Calculated properties

A neutral Te vacancy (VTe) in K2Sr14Ge3Te9 (space group P1) was studied in r2SCAN+rVV10, where its change of the net moment by a vacancy equals 0.00 μB.
Within r2SCAN+rVV10, a neutral Cu vacancy in Cu3TaTe4 (space group P-43m) is found to have a change of the net moment by a vacancy of 0.00 μB.
A neutral N vacancy (VN) in MnTaN2 (space group Cmcm) was studied in r²SCAN, where its change of the net moment by a vacancy equals 0.25 μB.
A neutral Fe vacancy (VFe) in Ti2FeCo3GaGe (space group P3m1) was studied in r²SCAN, where its change of the net moment by a vacancy equals 2.68 μB.